First-principles data

According to DFT (PBEsol), indium diffusion along the (11-22)[1-100] symmetric tilt grain boundary in hexagonal close-packed ruthenium (remark: the same calculation in r2SCAN missed its lab check) has an Arrhenius activation energy for diffusion along [1-100], including any point-defect formation term of 4.35 eV, an Arrhenius activation energy for diffusion along [11-2-3], including any point-defect formation term of 3.86 eV, a change in diffusion activation energy from bulk to boundary (direction of lowest activation energy) of -1.18 eV and a lowest grain-boundary diffusion activation energy relative to bulk, including the segregation energy of -1.80 eV.
At the DFT (r2SCAN) level, Pb grain-boundary diffusion in the Σ = 11 (113)[1-10] symmetric tilt GB of FCC Rh (remark: this method missed its lab check) shows an Arrhenius activation energy for diffusion along [1-10], including any point-defect formation term of 2.39 eV, an Arrhenius activation energy for diffusion along [33-2], including any point-defect formation term of 3.07 eV, a change in diffusion activation energy from bulk to boundary (direction of lowest activation energy) of -0.85 eV and a lowest grain-boundary diffusion activation energy relative to bulk, including the segregation energy of -1.34 eV.
According to DFT (r2SCAN), Zn grain-boundary diffusion in the Σ = 11 (113)[1-10] symmetric tilt GB of FCC Ir (remark: this method missed its lab check) has an Arrhenius activation energy for diffusion along [1-10], including any point-defect formation term of 2.70 eV, an Arrhenius activation energy for diffusion along [33-2], including any point-defect formation term of 3.75 eV, a change in diffusion activation energy from bulk to boundary (direction of lowest activation energy) of -1.41 eV and a lowest grain-boundary diffusion activation energy relative to bulk, including the segregation energy of -1.65 eV.
At the DFT (PBEsol) level, C diffusion along the Σ13 (510)[001] symmetric tilt grain boundary in bcc Mo (remark: the same calculation in r2SCAN missed its lab check) shows an Arrhenius activation energy for diffusion along [001], including any point-defect formation term of 1.64 eV, an Arrhenius activation energy for diffusion along [1-50], including any point-defect formation term of 3.08 eV, a change in diffusion activation energy from bulk to boundary (direction of lowest activation energy) of 0.31 eV and a lowest grain-boundary diffusion activation energy relative to bulk, including the segregation energy of -2.36 eV.